Relaxed structures from a DFT study of an adlayer of CH on Al-terminated Ni2Al3(10-11)

They can include metastable forms and reference structures, such as a clean host or a free molecule. Learned potentials proposed many of the starting structures, and made any amorphous part.

A slab (Al60C11H11Ni30), relaxed in rev-vdW-DF2 with the first 50 atoms held:
112
Lattice="11.7163 0 0 -5.5533 10.3166 0 0 0 25" pbc="T T F"
Al 5.361 1.13 6
Al 1.908 3.193 6
Al -1.546 5.256 6
Al 6.716 7.32 6
Al 3.262 9.383 6
Al 2.685 0.572 6.107
Al 8.154 1.882 6.054
Al -0.769 2.635 6.107
Al 4.7 3.946 6.054
Al 7.493 4.698 6.107
Al 1.246 6.009 6.054
Al 4.039 6.762 6.107
Al -2.208 8.072 6.054
Al 0.585 8.825 6.107
Al 6.055 10.136 6.054
Ni 9.837 0.777 7.418
Ni 6.383 2.841 7.418
Ni 2.929 4.904 7.418
Ni -0.524 6.967 7.418
Ni -3.978 9.031 7.418
Ni 7.162 0.221 7.528
Ni 3.708 2.284 7.528
Ni 0.254 4.348 7.528
Ni -3.2 6.411 7.528
Ni 5.063 8.474 7.528
Al 2.598 0.427 8.839
Al -0.856 2.49 8.839
Al 7.407 4.553 8.839
Al 3.953 6.617 8.839
Al 0.499 8.68 8.839
Al 5.391 1.179 8.892
Al 8.184 1.932 8.946
Al 1.937 3.243 8.892
Al 4.73 3.995 8.946
Al -1.517 5.306 8.892
Al 1.276 6.059 8.946
Al 6.746 7.369 8.892
Al -2.178 8.122 8.946
Al 3.292 9.433 8.892
Al 6.085 10.185 8.946
Ni 7.074 0.074 10.257
Ni 3.62 2.138 10.257
Ni 0.166 4.201 10.257
Ni -3.287 6.264 10.257
Ni 4.975 8.328 10.257
Ni 0.945 1.582 10.366
Ni 9.207 3.645 10.366
Ni 5.753 5.708 10.366
Ni 2.299 7.771 10.366
Ni -1.155 9.835 10.366
Al 8.171 1.727 11.616
Al 2.611 0.487 11.729
Al 5.423 1.218 11.749
Al -0.859 2.51 11.714
Al 4.67 3.826 11.703
Al 7.449 4.604 11.699
Al 1.189 5.881 11.711
Al -2.312 7.985 11.702
Al 0.502 8.724 11.687
Al 5.999 10.024 11.67
Al 1.987 3.3 11.805
Al -1.5 5.344 11.81
Al 3.999 6.673 11.763
Al 6.778 7.421 11.785
Al 3.315 9.436 11.768
Ni 2.173 7.64 13.015
Ni -1.274 9.692 13.044
Ni 9.895 0.746 13.125
Ni 0.818 1.449 13.051
Ni 6.564 2.839 13.076
Ni 9.066 3.442 13.11
Ni 5.704 5.542 13.103
Ni -0.466 7.052 13.122
Ni 3.027 5.006 13.197
Ni -3.967 9.179 13.219
Al 5.402 1.058 14.469
Al 8.076 1.568 14.483
Al 6.664 7.367 14.513
Al 0.502 8.869 14.521
Al 3.272 9.248 14.549
Al 4.944 3.641 14.562
Al 7.664 4.799 14.586
Al 2.6 0.815 14.666
Al -0.915 2.499 14.726
Al -1.641 5.781 14.713
Al 2.35 3.472 14.828
Al 1.234 6.399 14.778
Al 4.119 6.477 14.776
Al -2.294 8.281 14.781
Al 5.951 9.955 14.787
C 0.965 2.216 14.927
C -2.124 3.961 15.065
C 9.906 0.82 15.185
C 5.82 5.191 15.21
C -3.365 6.627 15.21
C 7.043 0.055 15.325
C 4.921 8.21 15.322
C 3.939 2.152 15.387
C -3.847 9.565 15.351
C 2.631 5.338 15.485
C -0.421 7.359 15.465
H 0.916 1.659 15.886
H 9.153 3.66 16.042
H 9.536 0.434 16.149
H 5.884 5.755 16.157
H -3.386 6.502 16.319
H -3.957 8.965 16.27
H 7.069 0.095 16.431
H 4.984 8.252 16.433
H 3.957 2.145 16.494
H 2.926 4.97 16.487
H -0.555 7.105 16.536

A slab (Al60C12H12Ni30), relaxed in rev-vdW-DF2 with the first 50 atoms held:
114
Lattice="11.7163 0 0 -5.5533 10.3166 0 0 0 25" pbc="T T F"
Al 5.361 1.13 6
Al 1.908 3.193 6
Al -1.546 5.256 6
Al 6.716 7.32 6
Al 3.262 9.383 6
Al 2.685 0.572 6.107
Al 8.154 1.882 6.054
Al -0.769 2.635 6.107
Al 4.7 3.946 6.054
Al 7.493 4.698 6.107
Al 1.246 6.009 6.054
Al 4.039 6.762 6.107
Al -2.208 8.072 6.054
Al 0.585 8.825 6.107
Al 6.055 10.136 6.054
Ni 9.837 0.777 7.418
Ni 6.383 2.841 7.418
Ni 2.929 4.904 7.418
Ni -0.524 6.967 7.418
Ni -3.978 9.031 7.418
Ni 7.162 0.221 7.528
Ni 3.708 2.284 7.528
Ni 0.254 4.348 7.528
Ni -3.2 6.411 7.528
Ni 5.063 8.474 7.528
Al 2.598 0.427 8.839
Al -0.856 2.49 8.839
Al 7.407 4.553 8.839
Al 3.953 6.617 8.839
Al 0.499 8.68 8.839
Al 5.391 1.179 8.892
Al 8.184 1.932 8.946
Al 1.937 3.243 8.892
Al 4.73 3.995 8.946
Al -1.517 5.306 8.892
Al 1.276 6.059 8.946
Al 6.746 7.369 8.892
Al -2.178 8.122 8.946
Al 3.292 9.433 8.892
Al 6.085 10.185 8.946
Ni 7.074 0.074 10.257
Ni 3.62 2.138 10.257
Ni 0.166 4.201 10.257
Ni -3.287 6.264 10.257
Ni 4.975 8.328 10.257
Ni 0.945 1.582 10.366
Ni 9.207 3.645 10.366
Ni 5.753 5.708 10.366
Ni 2.299 7.771 10.366
Ni -1.155 9.835 10.366
Al 8.142 1.71 11.622
Al 2.656 0.518 11.749
Al -0.83 2.507 11.685
Al 4.641 3.829 11.746
Al 7.414 4.632 11.724
Al 1.106 5.925 11.677
Al 3.95 6.649 11.701
Al -2.364 8.036 11.651
Al 6.055 9.999 11.68
Al 5.447 1.244 11.804
Al 1.972 3.329 11.768
Al -1.523 5.353 11.784
Al 0.578 8.769 11.765
Al 3.334 9.409 11.815
Al 6.741 7.394 11.854
Ni 0.851 1.46 13.015
Ni 9.11 3.426 12.97
Ni -0.61 7.158 13.015
Ni -1.231 9.697 13.049
Ni 9.974 0.771 13.134
Ni 5.6 5.545 13.14
Ni 6.593 2.951 13.238
Ni 2.926 5.038 13.152
Ni -3.849 9.181 13.236
Ni 2.107 7.469 13.279
Al 5.593 1.056 14.499
Al 8.262 1.524 14.489
Al -2.095 5.227 14.478
Al 3.334 9.31 14.524
Al -0.77 2.692 14.619
Al 4.43 3.622 14.627
Al 4.119 6.712 14.566
Al 6.747 7.562 14.579
Al 0.492 8.878 14.648
C 8.127 3.454 14.704
Al 1.435 4.113 14.663
Al 2.726 0.875 14.778
C 1.237 2.208 14.803
C 2.182 6.068 14.833
Al 6.026 10.095 14.833
Al 7.04 4.965 14.985
Al -2.224 8.096 14.956
C 10.128 1.056 15.25
Al 0.238 6.376 15.234
C 7.232 0.032 15.269
C -3.447 6.474 15.346
C 4.969 8.348 15.31
C -3.793 9.522 15.281
C -0.471 4.531 15.396
C 5.2 5.206 15.403
C 4.227 1.904 15.539
H 8.463 3.133 15.725
H 0.924 1.826 15.802
H 2.671 6.176 15.843
C -0.556 7.967 16.018
H 9.659 0.707 16.186
H 5.191 5.816 16.326
H -3.847 9.012 16.266
H 7.199 0.102 16.375
H 4.973 8.322 16.421
H -0.492 4.347 16.494
H -3.325 6.44 16.452
H 4.237 2.007 16.637
H -0.506 8.143 17.106

A slab (Al60C12H12Ni30), relaxed in rev-vdW-DF2 with the first 50 atoms held:
114
Lattice="11.7163 0 0 -5.5533 10.3166 0 0 0 25" pbc="T T F"
Al 5.361 1.13 6
Al 1.908 3.193 6
Al -1.546 5.256 6
Al 6.716 7.32 6
Al 3.262 9.383 6
Al 2.685 0.572 6.107
Al 8.154 1.882 6.054
Al -0.769 2.635 6.107
Al 4.7 3.946 6.054
Al 7.493 4.698 6.107
Al 1.246 6.009 6.054
Al 4.039 6.762 6.107
Al -2.208 8.072 6.054
Al 0.585 8.825 6.107
Al 6.055 10.136 6.054
Ni 9.837 0.777 7.418
Ni 6.383 2.841 7.418
Ni 2.929 4.904 7.418
Ni -0.524 6.967 7.418
Ni -3.978 9.031 7.418
Ni 7.162 0.221 7.528
Ni 3.708 2.284 7.528
Ni 0.254 4.348 7.528
Ni -3.2 6.411 7.528
Ni 5.063 8.474 7.528
Al 2.598 0.427 8.839
Al -0.856 2.49 8.839
Al 7.407 4.553 8.839
Al 3.953 6.617 8.839
Al 0.499 8.68 8.839
Al 5.391 1.179 8.892
Al 8.184 1.932 8.946
Al 1.937 3.243 8.892
Al 4.73 3.995 8.946
Al -1.517 5.306 8.892
Al 1.276 6.059 8.946
Al 6.746 7.369 8.892
Al -2.178 8.122 8.946
Al 3.292 9.433 8.892
Al 6.085 10.185 8.946
Ni 7.074 0.074 10.257
Ni 3.62 2.138 10.257
Ni 0.166 4.201 10.257
Ni -3.287 6.264 10.257
Ni 4.975 8.328 10.257
Ni 0.945 1.582 10.366
Ni 9.207 3.645 10.366
Ni 5.753 5.708 10.366
Ni 2.299 7.771 10.366
Ni -1.155 9.835 10.366
Al 2.608 0.465 11.723
Al 8.133 1.737 11.671
Al -0.87 2.468 11.669
Al 7.439 4.571 11.713
Al 1.201 5.883 11.68
Al 3.986 6.665 11.745
Al -2.332 7.99 11.717
Al 0.547 8.809 11.701
Al 5.975 10.02 11.693
Al 5.422 1.231 11.775
Al 1.994 3.306 11.79
Al 4.658 3.819 11.757
Al -1.495 5.362 11.772
Al 6.767 7.423 11.795
Al 3.318 9.444 11.781
Ni 0.838 1.448 12.995
Ni 9.144 3.495 13.012
Ni -0.439 7.107 12.955
Ni 2.157 7.619 13.039
Ni 5.73 5.539 13.073
Ni -1.293 9.692 13.073
Ni 9.865 0.782 13.171
Ni 6.574 2.817 13.181
Ni 2.982 5.046 13.182
Ni -3.993 9.153 13.246
Al 5.455 1.054 14.506
Al 3.207 9.318 14.543
Al -0.791 2.593 14.645
Al 6.539 7.351 14.602
Al 0.437 8.826 14.572
Al 2.631 0.831 14.659
Al 7.726 4.756 14.689
Al -1.621 5.968 14.716
Al 8.162 1.6 14.775
C 1.064 2.219 14.825
Al 2.449 3.477 14.831
Al 5.132 3.68 14.809
C -1.901 4.114 14.824
Al 1.021 6.362 14.796
Al 3.9 6.658 14.796
Al 5.927 10.001 14.771
Al -2.341 8.334 14.888
C 5.501 5.541 15.039
C 10.003 0.987 15.235
C 7.009 3.044 15.29
C -3.444 6.62 15.274
C 4.827 8.358 15.346
C 1.508 10.284 15.327
C 3.98 2.163 15.403
C 2.485 5.364 15.436
C -3.863 9.607 15.373
C -0.505 7.437 15.673
H 0.943 1.676 15.786
H 9.373 3.796 15.795
H 6.041 5.76 15.982
H 9.743 0.499 16.189
H 6.497 2.719 16.22
H -4.044 9.051 16.31
H 7.042 0 16.436
H -3.389 6.573 16.389
H 3.953 2.09 16.511
H 2.829 5.075 16.45
H 4.885 8.37 16.457
H -0.513 7.317 16.778

A slab (Al60C12H12Ni30), relaxed in rev-vdW-DF2 with the first 50 atoms held:
114
Lattice="11.7163 0 0 -5.5533 10.3166 0 0 0 25" pbc="T T F"
Al 5.361 1.13 6
Al 1.908 3.193 6
Al -1.546 5.256 6
Al 6.716 7.32 6
Al 3.262 9.383 6
Al 2.685 0.572 6.107
Al 8.154 1.882 6.054
Al -0.769 2.635 6.107
Al 4.7 3.946 6.054
Al 7.493 4.698 6.107
Al 1.246 6.009 6.054
Al 4.039 6.762 6.107
Al -2.208 8.072 6.054
Al 0.585 8.825 6.107
Al 6.055 10.136 6.054
Ni 9.837 0.777 7.418
Ni 6.383 2.841 7.418
Ni 2.929 4.904 7.418
Ni -0.524 6.967 7.418
Ni -3.978 9.031 7.418
Ni 7.162 0.221 7.528
Ni 3.708 2.284 7.528
Ni 0.254 4.348 7.528
Ni -3.2 6.411 7.528
Ni 5.063 8.474 7.528
Al 2.598 0.427 8.839
Al -0.856 2.49 8.839
Al 7.407 4.553 8.839
Al 3.953 6.617 8.839
Al 0.499 8.68 8.839
Al 5.391 1.179 8.892
Al 8.184 1.932 8.946
Al 1.937 3.243 8.892
Al 4.73 3.995 8.946
Al -1.517 5.306 8.892
Al 1.276 6.059 8.946
Al 6.746 7.369 8.892
Al -2.178 8.122 8.946
Al 3.292 9.433 8.892
Al 6.085 10.185 8.946
Ni 7.074 0.074 10.257
Ni 3.62 2.138 10.257
Ni 0.166 4.201 10.257
Ni -3.287 6.264 10.257
Ni 4.975 8.328 10.257
Ni 0.945 1.582 10.366
Ni 9.207 3.645 10.366
Ni 5.753 5.708 10.366
Ni 2.299 7.771 10.366
Ni -1.155 9.835 10.366
Al 8.168 1.723 11.624
Al 2.639 0.489 11.728
Al -0.831 2.523 11.712
Al 4.657 3.816 11.745
Al 7.409 4.612 11.71
Al 1.135 5.9 11.733
Al 3.947 6.631 11.727
Al -2.305 8.007 11.688
Al 0.506 8.707 11.704
Al 6.039 9.998 11.656
Al 5.462 1.237 11.802
Al 1.975 3.314 11.78
Al -1.506 5.373 11.772
Al 6.77 7.399 11.816
Al 3.326 9.429 11.785
Ni 0.838 1.418 13.01
Ni 9.112 3.475 13.015
Ni 2.176 7.606 13.05
Ni -1.226 9.741 13.027
Ni 9.984 0.738 13.139
Ni 5.605 5.565 13.133
Ni 6.62 2.885 13.228
Ni 2.944 4.979 13.221
Ni -0.543 7.113 13.198
Ni -3.905 9.151 13.215
Al 5.579 1.023 14.549
Al 8.267 1.418 14.508
Al -1.834 5.362 14.473
Al 0.625 8.845 14.521
Al 3.36 9.232 14.529
Al 4.544 3.632 14.638
Al 6.692 7.459 14.565
Al -0.8 2.659 14.652
C 8.1 3.294 14.707
Al 1.549 3.826 14.734
Al 3.999 6.626 14.71
Al -2.295 8.112 14.737
Al 2.779 0.795 14.789
C 1.192 1.984 14.836
Al 7.248 4.938 14.787
Al 6.056 10.047 14.86
Al 0.762 6.185 15
C 10.134 0.979 15.247
C 5.439 5.235 15.229
C 2.532 5.471 15.341
C -3.354 6.457 15.269
C 4.968 8.283 15.338
C -3.769 9.455 15.3
C 1.671 10.287 15.319
C -0.334 4.468 15.357
C -0.511 7.63 15.461
C 4.213 1.939 15.563
H 0.874 1.599 15.827
H 8.374 3.136 15.777
H 9.634 0.647 16.174
H 5.408 5.832 16.159
H -3.824 8.872 16.241
H 2.921 5.034 16.286
H 7.202 0.036 16.423
H -3.293 6.432 16.38
H -0.786 7.108 16.395
H 4.986 8.308 16.45
H -0.293 4.391 16.466
H 4.205 2.034 16.662

A slab (Al60C13H13Ni30), relaxed in rev-vdW-DF2 with the first 50 atoms held:
116
Lattice="11.7163 0 0 -5.5533 10.3166 0 0 0 25" pbc="T T F"
Al 5.361 1.13 6
Al 1.908 3.193 6
Al -1.546 5.256 6
Al 6.716 7.32 6
Al 3.262 9.383 6
Al 2.685 0.572 6.107
Al 8.154 1.882 6.054
Al -0.769 2.635 6.107
Al 4.7 3.946 6.054
Al 7.493 4.698 6.107
Al 1.246 6.009 6.054
Al 4.039 6.762 6.107
Al -2.208 8.072 6.054
Al 0.585 8.825 6.107
Al 6.055 10.136 6.054
Ni 9.837 0.777 7.418
Ni 6.383 2.841 7.418
Ni 2.929 4.904 7.418
Ni -0.524 6.967 7.418
Ni -3.978 9.031 7.418
Ni 7.162 0.221 7.528
Ni 3.708 2.284 7.528
Ni 0.254 4.348 7.528
Ni -3.2 6.411 7.528
Ni 5.063 8.474 7.528
Al 2.598 0.427 8.839
Al -0.856 2.49 8.839
Al 7.407 4.553 8.839
Al 3.953 6.617 8.839
Al 0.499 8.68 8.839
Al 5.391 1.179 8.892
Al 8.184 1.932 8.946
Al 1.937 3.243 8.892
Al 4.73 3.995 8.946
Al -1.517 5.306 8.892
Al 1.276 6.059 8.946
Al 6.746 7.369 8.892
Al -2.178 8.122 8.946
Al 3.292 9.433 8.892
Al 6.085 10.185 8.946
Ni 7.074 0.074 10.257
Ni 3.62 2.138 10.257
Ni 0.166 4.201 10.257
Ni -3.287 6.264 10.257
Ni 4.975 8.328 10.257
Ni 0.945 1.582 10.366
Ni 9.207 3.645 10.366
Ni 5.753 5.708 10.366
Ni 2.299 7.771 10.366
Ni -1.155 9.835 10.366
Al 3.911 6.54 11.597
Al 2.637 0.474 11.707
Al 8.114 1.753 11.7
Al -0.854 2.487 11.723
Al 4.696 3.797 11.698
Al 1.152 5.885 11.704
Al -2.332 7.978 11.671
Al 0.507 8.729 11.69
Al 5.997 10.042 11.712
Al 5.429 1.206 11.773
Al 2.009 3.323 11.782
Al 7.425 4.61 11.753
Al -1.503 5.362 11.759
Al 6.734 7.417 11.819
Al 3.342 9.466 11.776
Ni 2.212 7.611 12.929
Ni -1.25 9.637 13.018
Ni 0.921 1.488 13.069
Ni 9.105 3.498 13.057
Ni 5.61 5.596 13.073
Ni -0.534 7.102 13.115
Ni 9.858 0.784 13.202
Ni 6.502 2.857 13.193
Ni -3.921 9.15 13.155
Ni 3.073 4.991 13.419
Al 4.187 7.291 14.213
Al 5.323 1.004 14.472
Al 2.736 0.536 14.564
Al 2.137 3.024 14.61
Al -1.749 5.748 14.583
Al 1.086 6.248 14.622
Al 6.796 7.543 14.637
Al -0.928 2.448 14.741
Al 4.863 3.576 14.731
Al 7.589 4.707 14.66
C 4.517 5.439 14.725
Al -2.275 8.134 14.836
Al 0.563 8.768 14.777
Al 6.124 10.171 14.795
Al 7.912 1.741 14.896
C -2.002 3.956 14.949
C 2.342 7.809 14.911
Al 3.172 9.558 15.018
C 0.765 1.685 15.093
C 9.63 0.941 15.277
C 3.791 2.027 15.301
C 2.042 4.77 15.27
C 8.214 6.432 15.302
C 5.194 8.518 15.341
C -3.655 9.351 15.341
C 6.781 0.141 15.445
C 6.695 3.19 15.362
C -0.573 7.25 15.369
H 2.657 7.133 15.733
H 4.54 5.732 15.793
H 9.187 3.744 15.9
H 1.273 1.659 16.071
H 2.612 4.938 16.199
H 10.063 0.727 16.273
H 6.259 2.761 16.281
H -4.116 9.081 16.305
H 3.754 2.001 16.409
H -3.391 6.401 16.406
H -0.502 6.762 16.366
H 5.08 8.293 16.423
H 6.746 0.212 16.552

A slab (Al60C13H13Ni30), relaxed in rev-vdW-DF2 with the first 50 atoms held:
116
Lattice="11.7163 0 0 -5.5533 10.3166 0 0 0 25" pbc="T T F"
Al 5.361 1.13 6
Al 1.908 3.193 6
Al -1.546 5.256 6
Al 6.716 7.32 6
Al 3.262 9.383 6
Al 2.685 0.572 6.107
Al 8.154 1.882 6.054
Al -0.769 2.635 6.107
Al 4.7 3.946 6.054
Al 7.493 4.698 6.107
Al 1.246 6.009 6.054
Al 4.039 6.762 6.107
Al -2.208 8.072 6.054
Al 0.585 8.825 6.107
Al 6.055 10.136 6.054
Ni 9.837 0.777 7.418
Ni 6.383 2.841 7.418
Ni 2.929 4.904 7.418
Ni -0.524 6.967 7.418
Ni -3.978 9.031 7.418
Ni 7.162 0.221 7.528
Ni 3.708 2.284 7.528
Ni 0.254 4.348 7.528
Ni -3.2 6.411 7.528
Ni 5.063 8.474 7.528
Al 2.598 0.427 8.839
Al -0.856 2.49 8.839
Al 7.407 4.553 8.839
Al 3.953 6.617 8.839
Al 0.499 8.68 8.839
Al 5.391 1.179 8.892
Al 8.184 1.932 8.946
Al 1.937 3.243 8.892
Al 4.73 3.995 8.946
Al -1.517 5.306 8.892
Al 1.276 6.059 8.946
Al 6.746 7.369 8.892
Al -2.178 8.122 8.946
Al 3.292 9.433 8.892
Al 6.085 10.185 8.946
Ni 7.074 0.074 10.257
Ni 3.62 2.138 10.257
Ni 0.166 4.201 10.257
Ni -3.287 6.264 10.257
Ni 4.975 8.328 10.257
Ni 0.945 1.582 10.366
Ni 9.207 3.645 10.366
Ni 5.753 5.708 10.366
Ni 2.299 7.771 10.366
Ni -1.155 9.835 10.366
Al 7.407 4.579 11.63
Al -2.142 7.929 11.626
Al 2.616 0.494 11.685
Al 8.12 1.711 11.662
Al 1.956 3.273 11.731
Al 4.641 3.832 11.697
Al 1.171 5.905 11.664
Al 3.93 6.604 11.682
Al 5.414 1.242 11.807
Al -0.872 2.516 11.753
Al -1.497 5.317 11.777
Al 6.836 7.431 11.766
Al 0.557 8.8 11.805
Al 3.364 9.461 11.823
Al 6.034 9.995 11.788
Ni 5.664 5.655 13.025
Ni 0.85 1.47 13.102
Ni 6.477 2.947 13.071
Ni 8.959 3.409 13.132
Ni 2.895 4.907 13.118
Ni 2.212 7.602 13.062
Ni -3.712 9.034 13.106
Ni -1.281 9.79 13.107
Ni 9.932 0.814 13.212
Ni -0.373 7.017 13.173
Al 7.401 4.822 14.421
Al -1.671 5.184 14.418
Al 1.488 3.492 14.493
Al -2.058 7.752 14.549
Al 3.055 1.249 14.552
Al -0.97 2.551 14.638
Al 6.858 7.32 14.592
Al 5.732 1.376 14.711
C 7.641 2.862 14.697
Al 4.564 3.968 14.654
Al 3.872 6.478 14.708
C -2.53 9.624 14.74
Al 0.944 5.912 14.913
C 2.941 8.157 14.895
Al 1.036 8.864 14.93
Al 4.429 9.379 14.892
C 1.203 1.658 15.105
C 5.611 5.6 15.078
Al -4.497 10.039 15.121
C 2.648 5.003 15.19
C -3.18 6.257 15.216
C -0.234 4.252 15.319
C -0.201 7.426 15.287
C 9.974 0.978 15.469
C 4.292 2.326 15.537
Al 8.153 1.25 15.698
H 7.447 3.412 15.684
C 6.063 8.669 15.732
H -2.126 9.379 15.758
C 6.632 0.17 15.942
H 2.601 7.884 15.929
H 0.74 1.94 16.065
H 2.869 4.472 16.135
H 5.964 5.923 16.073
H 10.687 0.642 16.234
H -0.688 7.054 16.214
H -3.205 6.229 16.326
H -0.143 4.218 16.424
H 4.053 2.267 16.611
H 5.971 0.131 16.819
H 5.842 8.397 16.779

A slab (Al60C13H13Ni30), relaxed in rev-vdW-DF2 with the first 50 atoms held:
116
Lattice="11.7163 0 0 -5.5533 10.3166 0 0 0 25" pbc="T T F"
Al 5.361 1.13 6
Al 1.908 3.193 6
Al -1.546 5.256 6
Al 6.716 7.32 6
Al 3.262 9.383 6
Al 2.685 0.572 6.107
Al 8.154 1.882 6.054
Al -0.769 2.635 6.107
Al 4.7 3.946 6.054
Al 7.493 4.698 6.107
Al 1.246 6.009 6.054
Al 4.039 6.762 6.107
Al -2.208 8.072 6.054
Al 0.585 8.825 6.107
Al 6.055 10.136 6.054
Ni 9.837 0.777 7.418
Ni 6.383 2.841 7.418
Ni 2.929 4.904 7.418
Ni -0.524 6.967 7.418
Ni -3.978 9.031 7.418
Ni 7.162 0.221 7.528
Ni 3.708 2.284 7.528
Ni 0.254 4.348 7.528
Ni -3.2 6.411 7.528
Ni 5.063 8.474 7.528
Al 2.598 0.427 8.839
Al -0.856 2.49 8.839
Al 7.407 4.553 8.839
Al 3.953 6.617 8.839
Al 0.499 8.68 8.839
Al 5.391 1.179 8.892
Al 8.184 1.932 8.946
Al 1.937 3.243 8.892
Al 4.73 3.995 8.946
Al -1.517 5.306 8.892
Al 1.276 6.059 8.946
Al 6.746 7.369 8.892
Al -2.178 8.122 8.946
Al 3.292 9.433 8.892
Al 6.085 10.185 8.946
Ni 7.074 0.074 10.257
Ni 3.62 2.138 10.257
Ni 0.166 4.201 10.257
Ni -3.287 6.264 10.257
Ni 4.975 8.328 10.257
Ni 0.945 1.582 10.366
Ni 9.207 3.645 10.366
Ni 5.753 5.708 10.366
Ni 2.299 7.771 10.366
Ni -1.155 9.835 10.366
Al 2.608 0.437 11.591
Al 8.064 1.742 11.615
Al -2.16 7.896 11.642
Al -0.85 2.534 11.728
Al 7.405 4.63 11.746
Al 1.18 5.918 11.667
Al 3.97 6.605 11.707
Al 6.802 7.424 11.744
Al 6.005 10.007 11.664
Al 5.395 1.255 11.815
Al 1.973 3.298 11.826
Al 4.618 3.859 11.782
Al 0.555 8.759 11.804
Al 3.328 9.464 11.787
Al -1.505 5.276 11.936
Ni 0.864 1.418 12.999
Ni 8.996 3.367 13.027
Ni 9.885 0.84 13.102
Ni 5.638 5.624 13.073
Ni 2.301 7.623 13.056
Ni -3.824 9.128 13.089
Ni -1.322 9.7 13.075
Ni 2.892 5.05 13.248
Ni -0.365 7.011 13.174
Ni 6.462 2.991 13.287
Al 2.736 0.903 14.284
Al 6.933 7.427 14.399
Al 5.277 1.181 14.541
Al 7.946 1.289 14.458
Al 6.036 10.085 14.508
Al -0.781 2.414 14.673
C 7.838 3.35 14.732
Al -2.058 7.549 14.688
C -2.599 9.351 14.655
Al 0.492 5.361 14.785
Al 0.945 8.694 14.839
Al -2.366 4.756 14.912
Al 4.294 3.972 14.984
C 2.778 7.749 14.986
C 0.916 1.441 15.105
Al 4.514 6.709 15.1
C 9.741 0.763 15.172
C 2.305 4.747 15.159
Al 6.779 4.956 15.226
C -0.203 7.179 15.238
C 8.274 6.333 15.404
C 6.636 0.209 15.454
C 3.807 2.106 15.482
Al 3.833 9.23 15.521
Al 1.978 2.945 15.618
C -0.749 4.068 15.64
C 5.657 8.431 15.555
H 8.061 2.806 15.695
H 2.186 7.155 15.698
H -2.61 9.607 15.739
H 1.075 0.681 15.91
H 2.62 5.385 15.997
H 9.896 1.317 16.126
C 5.17 5.201 16.216
H -0.579 6.825 16.221
H 6.773 0.348 16.543
H 4.068 1.753 16.501
H -3.406 6.575 16.488
H 6.119 8.412 16.561
H -0.531 4.055 16.725
H 5.009 5.124 17.303

A slab (Al60C13H13Ni30), relaxed in rev-vdW-DF2 with the first 50 atoms held:
116
Lattice="11.7163 0 0 -5.5533 10.3166 0 0 0 25" pbc="T T F"
Al 5.361 1.13 6
Al 1.908 3.193 6
Al -1.546 5.256 6
Al 6.716 7.32 6
Al 3.262 9.383 6
Al 2.685 0.572 6.107
Al 8.154 1.882 6.054
Al -0.769 2.635 6.107
Al 4.7 3.946 6.054
Al 7.493 4.698 6.107
Al 1.246 6.009 6.054
Al 4.039 6.762 6.107
Al -2.208 8.072 6.054
Al 0.585 8.825 6.107
Al 6.055 10.136 6.054
Ni 9.837 0.777 7.418
Ni 6.383 2.841 7.418
Ni 2.929 4.904 7.418
Ni -0.524 6.967 7.418
Ni -3.978 9.031 7.418
Ni 7.162 0.221 7.528
Ni 3.708 2.284 7.528
Ni 0.254 4.348 7.528
Ni -3.2 6.411 7.528
Ni 5.063 8.474 7.528
Al 2.598 0.427 8.839
Al -0.856 2.49 8.839
Al 7.407 4.553 8.839
Al 3.953 6.617 8.839
Al 0.499 8.68 8.839
Al 5.391 1.179 8.892
Al 8.184 1.932 8.946
Al 1.937 3.243 8.892
Al 4.73 3.995 8.946
Al -1.517 5.306 8.892
Al 1.276 6.059 8.946
Al 6.746 7.369 8.892
Al -2.178 8.122 8.946
Al 3.292 9.433 8.892
Al 6.085 10.185 8.946
Ni 7.074 0.074 10.257
Ni 3.62 2.138 10.257
Ni 0.166 4.201 10.257
Ni -3.287 6.264 10.257
Ni 4.975 8.328 10.257
Ni 0.945 1.582 10.366
Ni 9.207 3.645 10.366
Ni 5.753 5.708 10.366
Ni 2.299 7.771 10.366
Ni -1.155 9.835 10.366
Al 2.661 0.472 11.645
Al 8.093 1.742 11.605
Al 1.177 5.889 11.646
Al -0.823 2.518 11.688
Al 7.392 4.626 11.696
Al -1.487 5.35 11.748
Al 3.934 6.571 11.679
Al -2.242 7.943 11.684
Al 6.035 9.989 11.693
Al 5.423 1.222 11.807
Al 1.965 3.288 11.81
Al 4.609 3.817 11.765
Al 0.542 8.774 11.787
Al 3.327 9.448 11.807
Al 6.776 7.406 11.915
Ni 0.889 1.418 13.025
Ni 9.09 3.468 12.953
Ni 2.219 7.568 13.032
Ni 9.903 0.844 13.086
Ni 5.568 5.549 13.111
Ni -0.398 6.996 13.093
Ni -3.806 9.224 13.115
Ni 6.543 2.958 13.197
Ni 2.787 5.019 13.234
Ni -1.266 9.601 13.208
Al 2.883 1.052 14.379
Al 8.092 1.535 14.401
Al -1.786 5.137 14.418
Al 5.533 1.005 14.489
Al -0.779 2.531 14.506
Al 4.834 7.342 14.496
C 8.043 3.454 14.646
Al 6.015 10.229 14.672
Al 4.255 3.914 14.824
C 2.983 7.894 14.825
C -2.566 9.311 14.772
Al 7.255 5.145 14.873
Al 0.993 8.633 14.874
C 1.084 1.578 15.076
Al 0.739 5.866 15.134
Al -4.068 7.946 15.07
C 9.908 0.938 15.224
C 5.412 5.443 15.154
Al -1.504 7.694 15.235
C 2.481 4.851 15.268
C 7.034 0.176 15.437
C 4.231 2.066 15.391
Al 3.316 9.667 15.394
C -0.453 4.189 15.546
C -3.01 6.345 15.471
Al 1.369 3.386 15.648
H 2.773 7.155 15.612
C 5.941 8.559 15.634
H 8.378 3.174 15.675
H -2.6 9.917 15.72
H 1.065 0.883 15.953
H 3.058 5.412 16.015
H 5.174 6.08 16.034
H 9.897 1.486 16.19
C 0.145 7.447 16.162
H 6.804 0.458 16.484
H 4.13 1.968 16.49
H -2.97 6.074 16.548
H -0.887 4.219 16.566
H 5.594 8.517 16.685
H 0.345 7.56 17.24
